Calculated properties

crystal  symmetry  case  theory  result
Sc4NiCu2Ga  R-3m  -  BEEF-vdW  density of electronic states g(E) within roughly 0.4 eV on either side of the Fermi level 0.764 states/eV per atom
TiMo2Se2Te4  P3m1  neutral Mo vacancy (site 2 of 2), 36-atom cell, from the pure elements  rVV10  defect formation enthalpy ΔH$_{f}$ 2.56 eV
SiTe$_{3}$Y  P$\bar{3}$1m  2D sheet, 1 layer thick  LDA+SOC  CBM effective mass 0.41 m_0
Pd$_{4}$RuTi$_{3}$  P4/mmm  neutral titanium vacancy (V$_{Ti}$) (14-fold site), 32 atoms/cell  hybrid DFT (HSE06)  density of electronic states g(E) within roughly 0.4 eV on either side of the Fermi level 0.408 states/eV per atom